Computed values

Formula & Case & Method & Remark & Result \\
\hline
3-layer stack of BN in Ab Bc Ab stacking & sites labeled bottom to top, uppercase for anions, carriers induced equally by top and bottom gates, Fermi-Dirac occupations at 300 K, frozen geometry & rev-vdW-DF2 with spin-orbit coupling & not checked against measurements & fraction of the added charge held by layer 1 from the bottom with the stack doped to 3×10¹³ holes per cm² 0.47; fraction of the added charge held by layer 2 from the bottom with the stack doped to 3×10¹³ holes per cm² 0.07; fraction of the added charge held by layer 3 from the bottom with the stack doped to 3×10¹³ holes per cm² 0.47; fraction of the added charge held by layer 1 from the bottom with the stack doped to 1×10¹³ holes per cm² 0.46; fraction of the added charge held by layer 2 from the bottom with the stack doped to 1×10¹³ holes per cm² 0.07; fraction of the added charge held by layer 3 from the bottom with the stack doped to 1×10¹³ holes per cm² 0.46 \\
a 3-layer stack of MoSe2 in AbA BcB AbA stacking & sites lettered from the bottom, anions in capitals, doped by two symmetric gates, carriers at 300 K, atoms held fixed & LDA & not checked against measurements & fraction of the added charge held by layer 1 from the bottom with the stack doped to 3×10¹³ holes per cm² 0.21; fraction of the added charge held by layer 2 from the bottom with the stack doped to 3×10¹³ holes per cm² 0.58; fraction of the added charge held by layer 3 from the bottom with the stack doped to 3×10¹³ holes per cm² 0.21; fraction of the added charge held by layer 1 from the bottom with the stack doped to 1×10¹³ holes per cm² 0.20; fraction of the added charge held by layer 2 from the bottom with the stack doped to 1×10¹³ holes per cm² 0.60; fraction of the added charge held by layer 3 from the bottom with the stack doped to 1×10¹³ holes per cm² 0.20 \\
4L-WS₂ with an AbA–BcB–CaC–AbA stacking sequence & sites labeled bottom to top, uppercase for anions, carriers induced equally by top and bottom gates, Fermi-Dirac occupations at 300 K, frozen geometry & rev-vdW-DF2 with spin-orbit coupling & not checked against measurements & fraction of the added charge held by layer 1 from the bottom with the stack doped to 3×10¹³ holes per cm² 0.12; fraction of the added charge held by layer 2 from the bottom with the stack doped to 3×10¹³ holes per cm² 0.28; fraction of the added charge held by layer 3 from the bottom with the stack doped to 3×10¹³ holes per cm² 0.37; fraction of the added charge held by layer 4 from the bottom with the stack doped to 3×10¹³ holes per cm² 0.23; fraction of the added charge held by layer 1 from the bottom with the stack doped to 1×10¹³ holes per cm² 0.06; fraction of the added charge held by layer 2 from the bottom with the stack doped to 1×10¹³ holes per cm² 0.29 \\